Computed values

Formula & Symmetry & System & Functional & Substitution energy [eV] \\
\hline
Ge5Si7 & R3 & Sn substituting for Ge (site 5 of 5), 1 in 10 & PET-OMat-S (machine-learned potential) & 0.42 \\